DFT results

| compound | functional | remark | result |
|---|---|---|---|
| a-Si0.78B0.22O0.42N0.98 | r²SCAN+rVV10 | a learned potential made the glass | density 2.765 g/cm³; Young's modulus 190 GPa; mean coordination of the cations 3.83; mean bond length 1.667 Å; formation energy -1.50 eV/atom |
| a-Sb51Te49 | r²SCAN with HSE06's shift | a learned potential made the glass | refractive index at 1550 nm 5.429 |
| amorphous La65Si35 oxide | r²SCAN | a learned potential made the glass | formation energy -3.472 eV/atom |
| Fe64B25Ta11 amorphous alloy | r²SCAN | a learned potential made the glass | density 8.968 g/cm³; mean coordination 12.2; mean bond length 2.496 Å; formation energy -0.0264 eV/atom |
| a-B78C13H9 (2.095 g/cm3) | r²SCAN+rVV10 | a learned potential made the glass | Young's modulus 258 GPa; mean coordination 5.39; mean bond length 1.760 Å; formation energy 0.201 eV/atom; pressure -4.2 GPa |
| a-Si33Te67 | r²SCAN with HSE06's shift | a learned potential made the glass; this method failed a lab check: Tauc gap, between like materials | calculated Tauc gap 1.30 eV |
| a-Si0.85B0.15O0.77N0.77 | r²SCAN | a learned potential made the glass | static dielectric constant 6.10 |
| amorphous 55.7ZnO–30.9GeO2–10.3SiO2–3.1Ga2O3 (mol%) | r²SCAN with HSE06's shift | a learned potential made the glass | refractive index at 633 nm 1.839 |
| a-Si0.46Mg0.25Al0.23B0.06O0.977N0.419 | r²SCAN+rVV10 | a learned potential made the glass | density 2.782 g/cm³; Young's modulus 120 GPa; mean coordination of the cations 4.23; mean bond length 1.812 Å; formation energy -2.38 eV/atom |
| amorphous Si59K30P11 oxide | r²SCAN | a learned potential made the glass | static dielectric constant 5.29 |
| a-Ge50Sb13Ga6S31 | r²SCAN with HSE06's shift | a learned potential made the glass | refractive index at 1550 nm 4.082 |
| amorphous 44.8Ga2O3–22.4Al2O3–27.6ZnO–5.2In2O3 (mol%) | r²SCAN+rVV10 | a learned potential made the glass | density 4.797 g/cm³; Young's modulus 110 GPa; mean coordination of the cations 4.49; mean bond length 1.896 Å; formation energy -2.25 eV/atom |
| amorphous Ni50B30Ta20 | r²SCAN | a learned potential made the glass | density 10.83 g/cm³; mean coordination 11.5; mean bond length 2.442 Å; formation energy -0.250 eV/atom |
| amorphous 75TiO2–25Bi2O3 (mol%) | r²SCAN with HSE06's shift | a learned potential made the glass | calculated Tauc gap 3.75 eV; refractive index at 633 nm 2.407 |
| amorphous 57.1ZnO–33GeO2–6.6Ga2O3–3.3Al2O3 (mol%) | r²SCAN with HSE06's shift | a learned potential made the glass | refractive index at 633 nm 1.879 |
| amorphous Sb60S23Te17 | r²SCAN with HSE06's shift | a learned potential made the glass; this method failed a lab check: Tauc gap, between like materials | calculated Tauc gap 0.571 eV |
| amorphous 47.9Ta2O5–23.1Bi2O3–20.5TiO2–8.5GeO2 (mol%) | r²SCAN with HSE06's shift | a learned potential made the glass | calculated Tauc gap 4.17 eV; refractive index at 633 nm 2.203 |
| amorphous 40Nb2O5–40HfO2–20La2O3 (mol%) | r²SCAN | a learned potential made the glass | static dielectric constant 23.3 |
| amorphous Hf48Nb22La20Ti10 oxide | r²SCAN | a learned potential made the glass | static dielectric constant 22.9 |
| amorphous As54Te46 | HSE | a learned potential made the glass | calculated gap without tail states 1.34 eV |
| a-Si63H37 (2.067 g/cm3) | r²SCAN with HSE06's shift | a learned potential made the glass; this method failed a lab check: refractive index | refractive index at 633 nm 3.544 |
| a-Ge11Te60S29 | r²SCAN+rVV10 | a learned potential made the glass | density 4.756 g/cm³; Young's modulus 18.5 GPa; mean coordination 2.34; mean bond length 2.563 Å; formation energy -0.00295 eV/atom |
| amorphous Sb35Ge20Sn15S30 | r²SCAN with HSE06's shift | a learned potential made the glass | refractive index at 1550 nm 4.918 |
| amorphous 91.3HfO2–8.7Lu2O3 (mol%) | r²SCAN with HSE06's shift | a learned potential made the glass | calculated Tauc gap 5.42 eV; refractive index at 633 nm 2.056 |